Relaxed structures from a DFT study of these cases:
- the reaction Ga(SCH3)* + CH3SH(g) → Ga(SCH3)2* + H* (on O) at a top Ga atom (originally bonded to 3 O) on bare β-Ga2O3(010)
- a top Ga atom (originally bonded to 3 O) carrying 1 SCH3 (the surface has 1 H on its O atoms) on bare β-Ga2O3(010)
- a top Ga atom (originally bonded to 3 O) carrying 2 SCH3 (the surface has 2 H on its O atoms) on bare β-Ga2O3(010)

They can include metastable forms and reference structures, such as a clean host or a free molecule. Learned potentials proposed many of the starting structures, and made any amorphous part.

A slab (C2Ga48H8O72S2), relaxed in r2SCAN+rVV10 with the first 40 atoms held:
132
Lattice="11.595 0 0 -2.9132 11.8541 0 0 0 27.5" pbc="T T F"
O 1.456 0.069 6.014
O 7.253 0.069 6.014
O 1.499 3.641 6.036
O 7.296 3.641 6.036
O 4.134 3.983 6
O 9.931 3.983 6
O -1.263 7.878 6
O 4.535 7.878 6
O 1.372 8.219 6.035
O 7.17 8.219 6.035
O 1.416 11.791 6.014
O 7.213 11.791 6.014
Ga 1.415 1.8 6.404
Ga 7.213 1.8 6.404
Ga -0.049 4.481 6.366
Ga 5.748 4.481 6.366
Ga 2.92 7.38 6.366
Ga 8.718 7.38 6.366
Ga 1.456 10.06 6.404
Ga 7.253 10.06 6.404
Ga 4.34 0.983 7.488
Ga 10.137 0.983 7.488
Ga 3.006 4.064 7.471
Ga 8.803 4.064 7.471
Ga -0.135 7.796 7.471
Ga 5.663 7.796 7.471
Ga -1.469 10.877 7.488
Ga 4.329 10.877 7.488
O 0.099 5.854 7.574
O 5.896 5.854 7.574
O 2.772 6.006 7.574
O 8.57 6.006 7.574
O 0.068 2.008 7.723
O 5.866 2.008 7.723
O 2.818 2.07 7.684
O 8.616 2.07 7.684
O 0.053 9.79 7.684
O 5.85 9.79 7.684
O 2.803 9.852 7.722
O 8.6 9.852 7.722
O 4.186 4.074 9.033
O 9.989 4.08 9.043
O 4.295 0.018 9.119
O 10.093 0.026 9.119
O 1.542 3.862 9.124
O 7.366 3.886 9.092
O -1.313 7.804 9.055
O 4.472 7.776 9.059
O 1.308 7.994 9.125
O 7.089 7.992 9.119
O -1.421 11.837 9.093
O 4.378 11.817 9.144
Ga 7.14 1.879 9.234
Ga 0.009 4.922 9.194
Ga 5.807 4.908 9.178
Ga 2.85 6.942 9.185
Ga 8.654 6.973 9.169
Ga 1.565 9.977 9.229
Ga 7.319 9.98 9.246
Ga 1.323 1.885 9.266
Ga 2.986 3.977 10.503
Ga 8.79 4.046 10.508
Ga -0.123 7.83 10.529
Ga 5.657 7.82 10.528
O 2.778 2.046 10.638
O 8.57 2.075 10.645
Ga -1.472 10.835 10.601
Ga 4.33 1.027 10.665
Ga 10.109 1.026 10.671
O 5.939 1.903 10.698
O 0.047 5.937 10.708
O 2.767 5.881 10.655
O 5.829 5.914 10.702
O 8.64 5.972 10.677
O 0.107 9.791 10.692
O 5.866 9.781 10.701
O 2.748 9.966 10.722
O 8.516 9.956 10.732
Ga 4.343 10.887 10.744
O 0.155 1.829 10.769
O 7.362 3.938 12.015
O 4.189 4.006 12.002
O 10.059 4.033 12.011
O 4.36 7.757 12.092
O -1.383 7.938 12.092
O 1.393 7.942 12.126
O 7.131 7.964 12.111
O 9.989 0.021 12.228
O 1.48 3.804 12.172
Ga 5.77 4.834 12.234
Ga 1.548 9.986 12.235
O -1.351 11.741 12.234
O 4.296 0.034 12.264
O 7.272 0.025 12.346
Ga 7.087 1.951 12.297
Ga 0.021 4.941 12.304
Ga 2.829 6.72 12.293
Ga 8.684 6.924 12.266
Ga 7.293 9.984 12.318
Ga 1.202 1.815 12.435
H 3.532 9.028 12.953
Ga 8.775 4.089 13.324
Ga 2.936 3.978 13.398
Ga -0.016 7.713 13.373
Ga 5.71 7.807 13.351
Ga -1.501 10.336 13.39
O 5.802 2.381 13.548
O 3.013 9.669 13.49
Ga 4.434 1.233 13.71
O 2.828 2.168 13.749
O 8.594 2.313 13.66
O 0.106 9.561 13.742
O 5.746 9.592 13.674
Ga 10.017 1.099 13.763
O 0.014 1.876 13.823
O 2.937 5.734 13.807
O 8.474 5.835 13.759
O -0.055 5.989 13.793
O 5.976 6.001 13.77
O 8.486 9.812 13.763
H 7.005 5.92 13.943
Ga 4.386 10.944 13.98
S 5.506 0.126 15.442
H 1.603 9.759 15.499
S 6.134 11.714 15.473
H 7.797 1.9 15.892
C 1.748 10.562 16.211
C 8.449 1.26 16.477
H 0.787 10.903 16.593
H 9.321 1.815 16.824
H 2.367 10.236 17.046
H 7.915 0.849 17.331

A slab (C2Ga48H8O72S2), relaxed in r2SCAN+rVV10 with the first 40 atoms held:
132
Lattice="11.595 0 0 -2.9132 11.8541 0 0 0 27.5" pbc="T T F"
O 1.456 0.069 6.014
O 7.253 0.069 6.014
O 1.499 3.641 6.036
O 7.296 3.641 6.036
O 4.134 3.983 6
O 9.931 3.983 6
O -1.263 7.878 6
O 4.535 7.878 6
O 1.372 8.219 6.035
O 7.17 8.219 6.035
O 1.416 11.791 6.014
O 7.213 11.791 6.014
Ga 1.415 1.8 6.404
Ga 7.213 1.8 6.404
Ga -0.049 4.481 6.366
Ga 5.748 4.481 6.366
Ga 2.92 7.38 6.366
Ga 8.718 7.38 6.366
Ga 1.456 10.06 6.404
Ga 7.253 10.06 6.404
Ga 4.34 0.983 7.488
Ga 10.137 0.983 7.488
Ga 3.006 4.064 7.471
Ga 8.803 4.064 7.471
Ga -0.135 7.796 7.471
Ga 5.663 7.796 7.471
Ga -1.469 10.877 7.488
Ga 4.329 10.877 7.488
O 0.099 5.854 7.574
O 5.896 5.854 7.574
O 2.772 6.006 7.574
O 8.57 6.006 7.574
O 0.068 2.008 7.723
O 5.866 2.008 7.723
O 2.818 2.07 7.684
O 8.616 2.07 7.684
O 0.053 9.79 7.684
O 5.85 9.79 7.684
O 2.803 9.852 7.722
O 8.6 9.852 7.722
O 4.196 4.06 9.03
O 9.991 4.075 9.044
O 4.303 0.018 9.117
O 10.086 0.026 9.117
O 1.548 3.859 9.13
O 7.367 3.879 9.106
O -1.315 7.804 9.056
O 4.469 7.79 9.053
O 1.309 7.987 9.126
O 7.09 8 9.115
O -1.414 11.843 9.085
O 4.374 11.827 9.136
Ga 7.133 1.885 9.219
Ga 0.013 4.922 9.197
Ga 5.808 4.911 9.182
Ga 2.857 6.936 9.19
Ga 8.648 6.972 9.177
Ga 1.558 9.971 9.225
Ga 7.322 9.977 9.244
Ga 1.328 1.891 9.263
Ga 3.018 3.963 10.515
Ga 8.799 4.063 10.517
Ga -0.128 7.829 10.532
Ga 5.648 7.839 10.537
O 2.788 2.034 10.633
Ga -1.468 10.846 10.591
Ga 4.329 1.015 10.665
Ga 10.115 1.003 10.679
O 5.945 1.883 10.717
O 8.565 2.062 10.654
O 0.038 5.931 10.716
O 2.787 5.865 10.657
O 5.825 5.938 10.678
O 8.649 5.975 10.688
O 0.11 9.798 10.681
O 5.87 9.802 10.694
O 2.743 9.976 10.715
O 8.514 9.982 10.736
Ga 4.34 10.882 10.724
O 0.161 1.798 10.77
O 7.32 3.934 12.035
O 4.249 3.955 12.014
O 10.058 3.964 12.006
O 4.348 7.822 12.068
O 1.404 7.944 12.104
O -1.381 7.985 12.101
O 7.131 7.97 12.085
Ga 7.186 1.952 12.194
O 1.478 3.771 12.155
Ga 1.56 9.955 12.234
O -1.336 11.723 12.243
O 4.313 0.019 12.267
O 7.269 0.023 12.335
O 9.971 0.024 12.254
Ga 0.007 4.909 12.305
Ga 5.772 4.964 12.276
Ga 2.858 6.733 12.285
Ga 8.678 6.929 12.298
Ga 7.281 9.962 12.321
Ga 1.188 1.802 12.436
H 3.546 9.007 12.966
Ga 8.752 4.15 13.328
Ga -1.486 10.246 13.324
Ga 2.944 3.988 13.363
Ga 0.002 7.679 13.362
Ga 5.728 7.71 13.372
O 3.036 9.671 13.499
O 5.811 2.234 13.603
O 2.827 2.167 13.735
O 8.53 2.338 13.668
O 0.135 9.538 13.738
O 5.779 9.529 13.684
Ga 4.3 1.081 13.78
Ga 9.997 1.139 13.768
O 0.008 1.871 13.835
O 2.857 5.728 13.783
O 8.689 5.873 13.765
O 0.006 5.964 13.781
O 5.796 5.98 13.777
O 8.488 9.818 13.762
Ga 4.469 10.867 13.912
H 6.312 2.298 14.428
S 5.333 0.092 15.527
S 8.788 0.136 15.486
H 7.37 10.082 15.522
H 1.482 9.722 15.644
C 1.494 10.585 16.298
C 6.81 10.638 16.269
H 0.479 10.907 16.518
H 6.101 9.999 16.793
H 7.474 11.108 16.992
H 2.008 10.36 17.231

A slab (C2Ga48H8O72S2), relaxed in r2SCAN+rVV10 with the first 40 atoms held:
132
Lattice="11.595 0 0 -2.9132 11.8541 0 0 0 27.5" pbc="T T F"
O 1.456 0.069 6.014
O 7.253 0.069 6.014
O 1.499 3.641 6.036
O 7.296 3.641 6.036
O 4.134 3.983 6
O 9.931 3.983 6
O -1.263 7.878 6
O 4.535 7.878 6
O 1.372 8.219 6.035
O 7.17 8.219 6.035
O 1.416 11.791 6.014
O 7.213 11.791 6.014
Ga 1.415 1.8 6.404
Ga 7.213 1.8 6.404
Ga -0.049 4.481 6.366
Ga 5.748 4.481 6.366
Ga 2.92 7.38 6.366
Ga 8.718 7.38 6.366
Ga 1.456 10.06 6.404
Ga 7.253 10.06 6.404
Ga 4.34 0.983 7.488
Ga 10.137 0.983 7.488
Ga 3.006 4.064 7.471
Ga 8.803 4.064 7.471
Ga -0.135 7.796 7.471
Ga 5.663 7.796 7.471
Ga -1.469 10.877 7.488
Ga 4.329 10.877 7.488
O 0.099 5.854 7.574
O 5.896 5.854 7.574
O 2.772 6.006 7.574
O 8.57 6.006 7.574
O 0.068 2.008 7.723
O 5.866 2.008 7.723
O 2.818 2.07 7.684
O 8.616 2.07 7.684
O 0.053 9.79 7.684
O 5.85 9.79 7.684
O 2.803 9.852 7.722
O 8.6 9.852 7.722
O 4.165 4.097 9.034
O 9.994 4.083 9.042
O 4.303 0.018 9.116
O 10.096 0.001 9.099
O 1.517 3.876 9.133
O 7.374 3.885 9.067
O -1.306 7.813 9.054
O 4.496 7.754 9.085
O 1.313 8.008 9.133
O 7.086 7.977 9.146
O -1.422 11.843 9.09
Ga 7.145 1.87 9.212
Ga 5.805 4.907 9.191
Ga -0.003 4.956 9.204
Ga 2.852 6.95 9.191
Ga 8.666 6.978 9.171
Ga 7.314 9.954 9.2
O 4.392 11.8 9.162
Ga 1.322 1.889 9.271
Ga 1.571 9.978 9.25
Ga 2.94 4.018 10.488
Ga 8.787 4.057 10.492
Ga 4.32 1.048 10.644
Ga 10.109 1.013 10.635
O 8.572 2.047 10.62
O 2.761 2.054 10.619
Ga 5.659 7.726 10.587
Ga -0.136 7.883 10.555
O 8.584 9.914 10.642
Ga -1.416 10.861 10.61
O 5.931 1.936 10.66
O 2.727 5.94 10.69
O 0.018 5.989 10.708
O 8.649 5.986 10.683
O 0.128 9.815 10.692
O 5.901 9.758 10.744
O 2.778 9.971 10.732
O 0.15 1.799 10.776
O 5.83 5.811 10.767
Ga 4.375 10.871 10.777
O 7.441 3.907 11.95
O 4.055 4.009 11.988
O 10.076 4.001 11.988
O 4.43 7.761 12.112
O -1.434 7.979 12.124
Ga 7.401 9.935 12.105
Ga 7.139 1.949 12.218
O 1.384 3.811 12.174
O 1.352 8.031 12.183
O 7.086 7.951 12.199
O 7.021 11.81 12.154
O 4.291 0.094 12.272
Ga 5.741 4.549 12.276
Ga -0.021 4.999 12.294
Ga 2.831 6.861 12.313
Ga 8.66 6.9 12.292
Ga 1.725 10.007 12.323
O -1.408 11.708 12.273
O 7.231 0.043 12.373
Ga 1.145 1.817 12.468
Ga 8.807 4.047 13.308
O 5.766 2.58 13.35
Ga 2.812 4.079 13.381
Ga 5.648 7.543 13.449
Ga -0.061 7.757 13.434
Ga -1.605 10.303 13.442
Ga 4.378 1.42 13.612
Ga 9.946 0.995 13.71
O 2.741 2.253 13.748
O 8.568 2.269 13.653
O 2.915 9.779 13.702
O 8.305 9.874 13.734
O 5.958 5.729 13.757
O 2.893 5.82 13.802
O 8.486 5.781 13.764
O -0.097 6.015 13.79
O -0.053 1.754 13.851
H 6.971 5.712 13.937
O -0.071 9.529 13.957
Ga 3.962 11.163 14.092
O 5.722 8.8 14.704
H 6.647 9.03 14.881
S 5.954 11.561 15.338
S 5.368 0.568 15.503
H 1.317 10.279 15.508
H 7.946 1.875 15.951
C 1.513 11.051 16.245
C 8.465 1.078 16.473
H 0.585 11.465 16.636
H 9.413 1.436 16.873
H 2.108 10.657 17.066
H 7.854 0.681 17.28

A slab (C2Ga48H8O72S2), relaxed in r2SCAN+rVV10 with the first 40 atoms held:
132
Lattice="11.595 0 0 -2.9132 11.8541 0 0 0 27.5" pbc="T T F"
O 1.456 0.069 6.014
O 7.253 0.069 6.014
O 1.499 3.641 6.036
O 7.296 3.641 6.036
O 4.134 3.983 6
O 9.931 3.983 6
O -1.263 7.878 6
O 4.535 7.878 6
O 1.372 8.219 6.035
O 7.17 8.219 6.035
O 1.416 11.791 6.014
O 7.213 11.791 6.014
Ga 1.415 1.8 6.404
Ga 7.213 1.8 6.404
Ga -0.049 4.481 6.366
Ga 5.748 4.481 6.366
Ga 2.92 7.38 6.366
Ga 8.718 7.38 6.366
Ga 1.456 10.06 6.404
Ga 7.253 10.06 6.404
Ga 4.34 0.983 7.488
Ga 10.137 0.983 7.488
Ga 3.006 4.064 7.471
Ga 8.803 4.064 7.471
Ga -0.135 7.796 7.471
Ga 5.663 7.796 7.471
Ga -1.469 10.877 7.488
Ga 4.329 10.877 7.488
O 0.099 5.854 7.574
O 5.896 5.854 7.574
O 2.772 6.006 7.574
O 8.57 6.006 7.574
O 0.068 2.008 7.723
O 5.866 2.008 7.723
O 2.818 2.07 7.684
O 8.616 2.07 7.684
O 0.053 9.79 7.684
O 5.85 9.79 7.684
O 2.803 9.852 7.722
O 8.6 9.852 7.722
O 4.197 4.077 9.026
O -1.333 7.776 9.037
O 10.095 0.032 9.114
O 1.545 3.887 9.124
O 7.387 3.886 9.094
O 10.002 4.099 9.054
O 4.481 7.764 9.074
O 7.087 7.986 9.114
O -1.415 11.84 9.104
O 1.403 11.847 9.077
O 4.369 11.824 9.141
Ga 7.152 1.881 9.211
Ga 5.822 4.9 9.16
Ga 0.022 4.951 9.21
Ga 2.869 6.921 9.214
Ga 8.625 6.957 9.176
O 1.317 7.978 9.17
Ga 7.316 9.971 9.239
Ga 1.319 1.901 9.263
Ga 1.585 9.952 9.278
Ga 4.322 1.099 10.533
Ga 3.021 3.987 10.505
Ga 8.81 4.074 10.514
Ga -0.198 7.834 10.516
O 2.78 2.094 10.57
O 8.578 2.094 10.648
Ga 5.664 7.828 10.586
O 5.88 9.793 10.624
Ga -1.459 10.822 10.608
Ga 10.122 1.025 10.66
O 5.949 1.928 10.692
O 2.764 5.864 10.71
O 5.855 5.916 10.656
O 8.641 5.98 10.706
O 0.096 9.745 10.693
O 8.519 9.947 10.729
Ga 4.36 10.87 10.737
O 0.149 1.857 10.769
O 0.082 5.953 10.75
O 2.758 9.958 10.807
O 4.107 0.036 11.998
O 4.288 3.895 11.999
O 10.073 4.029 12.031
O 7.303 3.919 12.06
O 4.378 7.708 12.05
O -1.38 7.922 12.104
O 10.005 0.061 12.22
Ga 7.199 1.923 12.178
Ga 5.759 4.95 12.209
O 7.056 7.962 12.166
O -1.427 11.733 12.246
O 7.27 0.026 12.304
O 1.48 3.708 12.276
Ga 0.055 4.928 12.347
Ga 8.622 6.98 12.293
Ga 1.574 10.049 12.342
Ga 7.256 9.982 12.281
Ga 2.859 6.733 12.36
O 1.535 8.067 12.393
Ga 1.115 1.767 12.464
Ga 8.759 4.132 13.318
Ga 3.027 3.827 13.39
Ga -0.019 7.744 13.41
O 5.724 9.751 13.396
Ga -1.575 10.346 13.429
Ga 5.448 7.903 13.536
Ga 4.453 0.836 13.594
O 8.54 2.34 13.648
O 5.868 2.066 13.705
Ga 9.955 1.086 13.783
O 2.989 2.001 13.774
O 3.005 5.595 13.776
O 8.493 5.861 13.771
O 0.011 6.008 13.805
O 5.934 6.013 13.76
O 0.016 9.588 13.8
O 8.411 9.822 13.782
O -0.012 1.795 13.904
H 6.931 5.971 13.956
Ga 4.311 10.815 13.972
O 2.406 10.979 13.991
H 6.442 1.987 14.479
H 2.429 7.021 15.242
H 1.817 8.718 15.396
S 4.203 8.667 15.392
S 8.621 0.209 15.482
H 7.074 10.073 15.597
C 2.55 7.985 15.737
C 6.644 10.753 16.329
H 2.461 7.858 16.815
H 7.433 11.255 16.887
H 5.973 10.237 17.009

A slab (C2Ga48H8O72S2), relaxed in r2SCAN+rVV10 with the first 40 atoms held:
132
Lattice="11.595 0 0 -2.9132 11.8541 0 0 0 27.5" pbc="T T F"
O 1.456 0.069 6.014
O 7.253 0.069 6.014
O 1.499 3.641 6.036
O 7.296 3.641 6.036
O 4.134 3.983 6
O 9.931 3.983 6
O -1.263 7.878 6
O 4.535 7.878 6
O 1.372 8.219 6.035
O 7.17 8.219 6.035
O 1.416 11.791 6.014
O 7.213 11.791 6.014
Ga 1.415 1.8 6.404
Ga 7.213 1.8 6.404
Ga -0.049 4.481 6.366
Ga 5.748 4.481 6.366
Ga 2.92 7.38 6.366
Ga 8.718 7.38 6.366
Ga 1.456 10.06 6.404
Ga 7.253 10.06 6.404
Ga 4.34 0.983 7.488
Ga 10.137 0.983 7.488
Ga 3.006 4.064 7.471
Ga 8.803 4.064 7.471
Ga -0.135 7.796 7.471
Ga 5.663 7.796 7.471
Ga -1.469 10.877 7.488
Ga 4.329 10.877 7.488
O 0.099 5.854 7.574
O 5.896 5.854 7.574
O 2.772 6.006 7.574
O 8.57 6.006 7.574
O 0.068 2.008 7.723
O 5.866 2.008 7.723
O 2.818 2.07 7.684
O 8.616 2.07 7.684
O 0.053 9.79 7.684
O 5.85 9.79 7.684
O 2.803 9.852 7.722
O 8.6 9.852 7.722
O 4.201 4.089 9.043
O 10.003 4.074 9.022
O -1.337 7.79 9.038
O 4.459 7.779 9.031
O 4.289 0.017 9.118
O 10.104 0.025 9.121
O 1.568 3.878 9.108
O 7.348 3.868 9.132
O 1.302 7.991 9.121
O 7.104 7.986 9.116
O -1.423 11.84 9.109
O 4.353 11.824 9.137
Ga 0.021 4.91 9.178
Ga 5.82 4.927 9.184
Ga 2.844 6.939 9.179
Ga 8.644 6.935 9.186
Ga 1.558 9.974 9.232
Ga 1.319 1.888 9.257
Ga 7.121 1.875 9.284
Ga 7.332 9.983 9.264
Ga 3.001 4.005 10.499
Ga 8.834 3.98 10.492
Ga -0.158 7.825 10.504
Ga 5.65 7.884 10.486
O 2.772 2.083 10.635
O 8.583 2.08 10.612
O 5.875 9.787 10.615
Ga 4.292 1.015 10.663
Ga 10.096 1.013 10.675
O 0.108 1.91 10.737
O 0.041 5.933 10.677
O 2.82 5.919 10.687
O 8.593 5.881 10.669
O 5.834 5.972 10.692
O 0.098 9.785 10.67
Ga -1.443 10.869 10.657
Ga 4.357 10.85 10.706
O 5.921 1.839 10.792
O 2.733 9.975 10.76
O 8.553 9.977 10.753
O 4.218 3.988 12.033
O -1.384 7.836 12.026
O 4.413 7.922 12.043
O 1.433 3.907 12.117
O 10.002 4.005 12.052
O 1.392 7.969 12.101
O 7.244 7.972 12.127
O 1.55 0.03 12.203
O 7.164 3.821 12.187
Ga 5.749 4.953 12.223
Ga 1.483 9.951 12.219
O 1.299 11.843 12.239
O 10.043 0.029 12.266
Ga -0.068 4.997 12.292
Ga 8.699 6.822 12.275
Ga 2.887 6.902 12.254
O 4.417 11.823 12.309
Ga 1.137 1.921 12.379
Ga 7.627 10.005 12.437
Ga 6.871 1.858 12.497
Ga 2.867 4.113 13.324
Ga -0.074 7.752 13.347
Ga 5.79 7.875 13.28
Ga 8.657 4.071 13.351
Ga 4.051 1.104 13.725
O 8.501 2.273 13.669
O 2.703 2.358 13.72
O 0.139 9.556 13.658
O 6.091 9.617 13.662
Ga -1.232 10.807 13.722
Ga 10.015 1.181 13.75
O 8.511 5.806 13.764
O 3.074 5.856 13.775
O 0.05 6.029 13.783
O 5.578 6.084 13.783
O 5.701 1.731 13.937
O 0.023 1.919 13.852
O 8.781 10.024 13.88
Ga 4.803 10.917 13.862
H 4.555 5.993 13.961
S 3.017 9.631 14.329
O 2.732 0.096 14.853
H 2.179 0.863 15.082
S 8.813 0.213 15.541
H 7.528 10.264 15.609
C 2.321 10.408 15.825
H 2.465 11.488 15.801
H 1.262 10.176 15.856
C 6.826 10.699 16.319
H 2.833 9.991 16.689
H 6.116 9.952 16.671
H 7.343 11.135 17.171

A slab (C2Ga48H8O72S2), relaxed in r2SCAN+rVV10 with the first 40 atoms held:
132
Lattice="11.595 0 0 -2.9132 11.8541 0 0 0 27.5" pbc="T T F"
O 1.456 0.069 6.014
O 7.253 0.069 6.014
O 1.499 3.641 6.036
O 7.296 3.641 6.036
O 4.134 3.983 6
O 9.931 3.983 6
O -1.263 7.878 6
O 4.535 7.878 6
O 1.372 8.219 6.035
O 7.17 8.219 6.035
O 1.416 11.791 6.014
O 7.213 11.791 6.014
Ga 1.415 1.8 6.404
Ga 7.213 1.8 6.404
Ga -0.049 4.481 6.366
Ga 5.748 4.481 6.366
Ga 2.92 7.38 6.366
Ga 8.718 7.38 6.366
Ga 1.456 10.06 6.404
Ga 7.253 10.06 6.404
Ga 4.34 0.983 7.488
Ga 10.137 0.983 7.488
Ga 3.006 4.064 7.471
Ga 8.803 4.064 7.471
Ga -0.135 7.796 7.471
Ga 5.663 7.796 7.471
Ga -1.469 10.877 7.488
Ga 4.329 10.877 7.488
O 0.099 5.854 7.574
O 5.896 5.854 7.574
O 2.772 6.006 7.574
O 8.57 6.006 7.574
O 0.068 2.008 7.723
O 5.866 2.008 7.723
O 2.818 2.07 7.684
O 8.616 2.07 7.684
O 0.053 9.79 7.684
O 5.85 9.79 7.684
O 2.803 9.852 7.722
O 8.6 9.852 7.722
O 4.188 4.084 9.044
O 9.998 4.075 9.028
O -1.357 7.797 9.024
O 4.285 0.019 9.12
O 10.098 0.017 9.122
O 1.565 3.878 9.117
O 7.353 3.867 9.124
O 4.474 7.811 9.062
O 1.29 7.99 9.118
O 7.099 7.999 9.126
O -1.418 11.845 9.096
O 4.355 11.809 9.128
Ga 1.33 1.899 9.25
Ga 0.016 4.911 9.185
Ga 5.811 4.915 9.195
Ga 8.626 6.93 9.185
Ga 2.858 6.954 9.184
Ga 1.541 9.972 9.187
Ga 7.328 9.976 9.241
Ga 7.131 1.872 9.28
Ga 3.003 4.033 10.53
Ga 8.822 3.979 10.511
Ga -0.19 7.806 10.483
Ga 5.667 7.847 10.55
O 2.77 2.074 10.647
O 8.596 2.064 10.601
O 0.063 9.785 10.626
Ga -1.472 10.894 10.645
Ga 4.303 1.032 10.661
Ga 10.106 1.014 10.675
O 0.133 1.849 10.74
O 0.05 5.942 10.685
O 8.633 5.892 10.672
O 2.843 5.956 10.693
O 5.859 5.95 10.693
O 5.909 9.804 10.7
O 2.711 9.963 10.72
O 8.536 10.006 10.745
Ga 4.329 10.811 10.678
O 5.927 1.848 10.775
O 4.243 4 12.02
O 10.046 3.965 12.033
O -1.35 7.891 12.042
O 7.232 3.813 12.144
O 1.472 3.907 12.082
O 4.492 7.946 12.124
O 7.267 7.985 12.094
Ga 1.363 9.957 12.069
O 1.584 0.008 12.205
O 1.479 8.023 12.154
O 4.431 11.835 12.247
O 9.931 0.005 12.301
Ga -0.034 4.982 12.304
Ga 5.78 4.97 12.295
Ga 8.736 6.833 12.273
Ga 2.977 6.9 12.299
Ga 7.449 9.944 12.309
O 1.362 11.836 12.25
Ga 1.216 1.95 12.353
Ga 6.885 1.889 12.485
H 5.396 11.762 12.455
Ga 8.702 4.056 13.344
Ga 2.925 4.159 13.346
Ga 0.003 7.747 13.344
Ga 5.856 7.711 13.406
O 0.213 9.589 13.649
Ga 4.097 1.138 13.729
O 8.538 2.251 13.712
O 2.74 2.375 13.692
Ga -1.147 10.846 13.729
Ga 10.06 1.195 13.807
O 0.087 1.887 13.8
O 8.676 5.798 13.752
O 2.878 5.88 13.782
O -0.007 6.03 13.784
O 5.822 5.981 13.786
O 8.775 10.112 13.846
O 5.711 1.836 13.898
O 6.252 9.424 13.954
O 2.788 0.115 14.869
H 4.684 11.028 14.966
H 2.243 0.884 15.115
Ga 7.532 9.871 15.237
H 9.312 7.105 15.342
H 7.389 0.851 15.533
S 9.655 0.124 15.829
C 4.928 11.739 15.751
H -1.201 8.466 15.851
C 9.623 7.757 16.16
H 4.609 11.37 16.723
S 8.206 8.641 16.912
H -1.557 7.137 16.953

A slab (C2Ga48H8O72S2), relaxed in r2SCAN+rVV10 with the first 40 atoms held:
132
Lattice="11.595 0 0 -2.9132 11.8541 0 0 0 27.5" pbc="T T F"
O 1.456 0.069 6.014
O 7.253 0.069 6.014
O 1.499 3.641 6.036
O 7.296 3.641 6.036
O 4.134 3.983 6
O 9.931 3.983 6
O -1.263 7.878 6
O 4.535 7.878 6
O 1.372 8.219 6.035
O 7.17 8.219 6.035
O 1.416 11.791 6.014
O 7.213 11.791 6.014
Ga 1.415 1.8 6.404
Ga 7.213 1.8 6.404
Ga -0.049 4.481 6.366
Ga 5.748 4.481 6.366
Ga 2.92 7.38 6.366
Ga 8.718 7.38 6.366
Ga 1.456 10.06 6.404
Ga 7.253 10.06 6.404
Ga 4.34 0.983 7.488
Ga 10.137 0.983 7.488
Ga 3.006 4.064 7.471
Ga 8.803 4.064 7.471
Ga -0.135 7.796 7.471
Ga 5.663 7.796 7.471
Ga -1.469 10.877 7.488
Ga 4.329 10.877 7.488
O 0.099 5.854 7.574
O 5.896 5.854 7.574
O 2.772 6.006 7.574
O 8.57 6.006 7.574
O 0.068 2.008 7.723
O 5.866 2.008 7.723
O 2.818 2.07 7.684
O 8.616 2.07 7.684
O 0.053 9.79 7.684
O 5.85 9.79 7.684
O 2.803 9.852 7.722
O 8.6 9.852 7.722
O 4.21 4.068 9.036
O 10.007 4.066 9.023
O -1.338 7.79 9.031
O 4.465 7.793 9.036
O 4.283 0.023 9.118
O 10.109 0.025 9.117
O 1.575 3.869 9.115
O 7.353 3.864 9.124
O 1.305 7.999 9.126
O 7.104 7.991 9.12
O -1.414 11.842 9.112
O 4.355 11.823 9.139
Ga 1.317 1.889 9.225
Ga 0.024 4.907 9.176
Ga 5.824 4.929 9.194
Ga 8.64 6.936 9.188
Ga 2.853 6.951 9.178
Ga 1.565 9.978 9.235
Ga 7.127 1.873 9.275
Ga 7.328 9.978 9.267
Ga 3.028 4.029 10.499
Ga 8.826 3.977 10.493
Ga -0.16 7.831 10.495
Ga 5.648 7.881 10.514
O 8.586 2.067 10.614
O 5.88 9.802 10.629
Ga 4.303 1.001 10.67
Ga 10.105 1.015 10.664
O 0.126 1.893 10.725
O 2.761 2.074 10.673
O 0.055 5.939 10.667
O 2.817 5.922 10.674
O 8.607 5.879 10.67
O 5.836 5.967 10.69
O 0.1 9.792 10.669
Ga -1.447 10.863 10.66
Ga 4.363 10.862 10.721
O 5.924 1.83 10.781
O 2.729 10.006 10.766
O 8.545 9.997 10.756
O 4.228 3.988 12.022
O 10.028 3.96 12.037
O -1.376 7.848 12.002
O 1.431 3.88 12.13
O 4.424 7.92 12.056
O 1.422 7.981 12.138
O 7.257 8.006 12.105
O 1.546 0.022 12.22
O 4.197 0 12.244
Ga 1.333 1.919 12.219
O 7.179 3.824 12.155
Ga 1.472 9.942 12.224
O 10.071 0.041 12.268
Ga -0.06 4.995 12.268
Ga 5.748 5.001 12.292
Ga 8.696 6.846 12.269
Ga 2.922 6.877 12.268
O 4.442 11.839 12.339
Ga 7.593 9.959 12.441
Ga 6.858 1.889 12.478
Ga 2.915 4.144 13.336
Ga 8.657 4.118 13.314
Ga -0.076 7.715 13.334
Ga 5.808 7.747 13.32
Ga 9.876 1.113 13.738
O 8.515 2.33 13.716
O 2.692 2.357 13.727
O 0.095 9.518 13.662
O 6.031 9.533 13.689
Ga -1.253 10.773 13.74
Ga 4.062 1.08 13.762
O 0.004 1.839 13.791
O 8.659 5.835 13.766
O 2.868 5.866 13.774
O -0.01 5.993 13.781
O 5.782 6.032 13.778
O 5.685 1.802 13.914
O 8.72 10.087 13.898
Ga 4.778 10.832 13.865
H 0.188 2.543 14.422
S 2.713 10.269 14.431
O 2.76 0.054 14.865
H 2.995 7.862 14.874
H 2.229 0.799 15.178
C 2.762 8.761 15.448
S 6.091 11.817 15.55
H 7.116 1.508 15.653
H 1.773 8.658 15.89
H 3.495 8.896 16.242
C 7.923 1.222 16.325
H 8.52 2.092 16.587
H 7.537 0.757 17.232
